DFT results

rhombohedral BaSr2Mg2In2 [R-3m]; HSE06; N(E) within ~0.2 eV of E_F: 0.300 states/eV per atom
PdAu2Sn6, slab cut parallel to the (100) plane, thickness ≈ 10 Å, indices referred to the ordered cell, In substituted for the outermost Sn; r²SCAN; N(E) within ~0.2 eV of E_F: 0.327 states/eV per atom
Pd4Au4Ag [I4/mmm], (100) surface, 8.4 Å film; r²SCAN; N(E) within ~0.2 eV of E_F: 0.794 states/eV per atom
Rh2Co, slab cut parallel to the (0001) plane, roughly 13 Å in thickness, a {111} face of the cubic parent, outermost rhodium substituted with silver; HSE06; N(E) within ~0.2 eV of E_F: 0.526 states/eV per atom; spin polarisation near the Fermi level: -44.63 %; largest atomic spin magnetic moment: 2.198 Bohr magnetons
orthorhombic HfNb2B4 [Immm], (100) slab, 7.9 Å thick; r²SCAN+SOC; N(E) within ~0.2 eV of E_F: 0.274 states/eV per atom
hexagonal ZrAuIn [P-62m], (10-10) slab, 6.2 Å thick; r²SCAN; N(E) within ~0.2 eV of E_F: 0.951 states/eV per atom
tetragonal SrCu4Ga4 [I4/m], (100) slab, 8.3 Å thick; HISS (remark: doubtful); N(E) within ~0.2 eV of E_F: 0.190 states/eV per atom
cubic LaYInGa [F-43m], (110) slab, 7.9 Å thick; rMS-RPBEl; N(E) within ~0.2 eV of E_F: 1.188 states/eV per atom
As [P-3m1]; r²SCAN+D3(BJ); N(E) within ~0.2 eV of E_F: 0.112 states/eV per atom
orthorhombic KScRu2O6 [Imm2], (100) slab, 11.3 Å thick; BEEF-vdW; N(E) within ~0.2 eV of E_F: 0.516 states/eV per atom; spin polarisation near the Fermi level: -5.36 %; largest atomic spin magnetic moment: 1.316 Bohr magnetons
tetragonal Pd4Au3Al [I4/mmm], (100) slab, 10.2 Å thick; r²SCAN+D3(BJ); N(E) within ~0.2 eV of E_F: 0.290 states/eV per atom
BaRhIn2, slab cut parallel to the (001) plane, roughly 8 angstroms thick; SCAN+rVV10; N(E) within ~0.2 eV of E_F: 0.481 states/eV per atom
rhombohedral Fe4Ni [R-3m], (10-11) slab, 6.3 Å thick; LDA; N(E) within ~0.2 eV of E_F: 1.179 states/eV per atom; spin polarisation near the Fermi level: -70.71 %; largest atomic spin magnetic moment: 2.941 Bohr magnetons
cubic ScPtAgIn [F-43m], (110) slab, 9.3 Å thick; r²SCAN+SOC (remark: doubtful); N(E) within ~0.2 eV of E_F: 0.512 states/eV per atom
tetragonal YCu4 [I4/mmm], (001) slab, 4.4 Å thick; HSE06 (remark: doubtful); N(E) within ~0.2 eV of E_F: 0.431 states/eV per atom
gallium-III [I4/mmm]; PBEsol+D3; N(E) within ~0.2 eV of E_F: 0.353 states/eV per atom; average v_F: 17.44 10⁵ m/s
cubic PuRh3 [Pm-3m]; r²SCAN; N(E) within ~0.2 eV of E_F: 2.516 states/eV per atom; average v_F: 1.727 10⁵ m/s
hexagonal Ag3Al [P-6m2]; PBEsol; N(E) within ~0.2 eV of E_F: 0.194 states/eV per atom
tetragonal CaMgLa2 [P4/mmm], (110) slab, 11.3 Å thick; PBEsol; N(E) within ~0.2 eV of E_F: 1.326 states/eV per atom
IrCo2Cu2Al5 [C2/m]; MS1; N(E) within ~0.2 eV of E_F: 0.441 states/eV per atom
cubic YAg2Al [Fm-3m], (110) slab, 11.9 Å thick; LDA; N(E) within ~0.2 eV of E_F: 0.531 states/eV per atom
orthorhombic Ti3Rh [Cmcm], (001) slab, 8.8 Å thick; r²SCAN+SOC; N(E) within ~0.2 eV of E_F: 1.135 states/eV per atom
tetragonal CrPd4Au4 [I4/mmm], (100) slab, 8.4 Å thick; PBEsol (remark: not the ground state); N(E) within ~0.2 eV of E_F: 0.891 states/eV per atom; spin polarisation near the Fermi level: 43.33 %; largest atomic spin magnetic moment: 3.089 Bohr magnetons
monoclinic RbAgInCl6 [C2], (100) slab, 3.5 Å thick; PBEsol; N(E) within ~0.2 eV of E_F: 0.370 states/eV per atom